* tetragonal RuIn2 (No. 123), magnesium replacing indium (Mg_In), site fraction 1/16: vdW-DF3-opt2 (remark: doubtful: it includes the strain energy of another functional's geometry) ΔE_sub -0.21 eV
* monoclinic HfTiSe3Te (No. 11), neutral selenium self-interstitial (Se_i), 24-atom supercell, elemental reference states: DFT (r2SCAN) (remark: doubtful: it includes the strain energy of another functional's geometry) E_form 1.61 eV
* monoclinic In5Sn2 (No. 12), (001) slab, 22.1 Å thick film: MS-B86bl WF 3.82 eV
* PbAl2ZrO6 (P-3m1): MACE-MPA-0 (machine-learned potential) formation energy per atom -2.64 eV atom⁻¹
* tetragonal Mg4MnSTe4 (No. 82), (100) slab, 14.7 Å thick film: HISS ionization potential (IP) 5.90 eV
* monoclinic AgAuCu2F12 (No. 5): DFT (r2SCAN) magnetic moment 0.00 μ_B/atom
* SrMgSn (Pnma), (100) surface, 8.1 Å film: r2SCAN+rVV10 ionization potential (IP) 4.16 eV
* Ca2Pd2Si (Fdd2), neutral Si-on-Pd antisite, 30-atom cell, from the pure elements: DFT (r2SCAN) E_form 1.12 eV
* orthorhombic BaCu2Te2 (No. 62), (010) slab, 4.4 Å thick film: DFT-LDA ionization potential (IP) 4.02 eV
* YbGa2Al2 (I4/mmm), (100) surface, 4.1 Å film: rVV10 (remark: doubtful: it includes the strain energy of another functional's geometry) γ_surf 0.95 J/m2
* triclinic La3Ga3Al (No. 2), neutral aluminum-on-lanthanum antisite (Al_La) (next to 2 Al, 6 Ga and 4 La), 28-atom supercell, elemental reference states: MS0 (remark: doubtful: it includes the strain energy of another functional's geometry) E_form 1.26 eV
* monoclinic Cd2Sn3ZnO6 (No. 8): HSE06+D3(BJ) calculated widest band gap in the vicinity of the Fermi level 0.746 eV, calculated HOMO-LUMO energy gap ΔE_HL 0.453 eV
* rhombohedral FePt3Ni3 (No. 160), (11-20) slab, 6.6 Å thick film: PET-OMat-S (machine-learned potential) γ_surf 2.19 J/m2
* tetragonal Au2CdO4 (No. 88): DFT (PBEsol) calculated bandgap energy 1.41 eV
* tetragonal BaFeRhP2 (No. 119), (100) slab, 7.7 Å thick film: DFT (r2SCAN) DOS near E_F (about ±0.2 eV) 0.444 states/eV per atom, spin polarisation in the vicinity of the Fermi level 3.28 %, largest single-site spin moment (m_max) 2.264 μ_B
* SrCu3, (11-20) film, about 10 Å thick, with Au for the outermost Cu: vdW-DF2 WF 3.88 eV
* tetragonal Ba6SbAsCl2Br4 (No. 139): DFT-LDA formation energy per atom -2.17 eV atom⁻¹
* tetragonal CaRuCuSi2 (No. 119), (100) slab, 9.9 Å thick film: r2SCAN+SOC DOS near E_F (about ±0.2 eV) 0.481 states/eV per atom
* orthorhombic LaCeCuO4 (No. 63): DFT (PBEsol) V/N 13.4 Å3/atom
* orthorhombic Sr2Ag4GaSn3 (No. 21), lanthanum replacing strontium (La_Sr), site fraction 1/6: PET-OMat-S (machine-learned potential) ΔE_sub -0.44 eV
* monoclinic K3Ag2AuAs2 (No. 12): hybrid DFT (HSE06) V/N 28.4 Å3/atom
* Rb2SbSnH (P21/m): PET-OMat-S (machine-learned potential) bulk modulus B_0 15 GPa
* MnCo4Ga3 (R-3m), Fe substituting for Co (8-fold site), 1 in 16: DFT (PBEsol) cell length a 4.002 Å, c-axis lattice parameter 19.64 Å, avg. dopant–NN distance (8 neighbors) 2.439 Å, relative change in volume per atom -0.065 %
* tetragonal Zn2TiO4, selenium replacing oxygen (Se_O) (next to 1 Ti and 3 Zn), site fraction 1/16: DFT (PBEsol) ΔE_sub 3.64 eV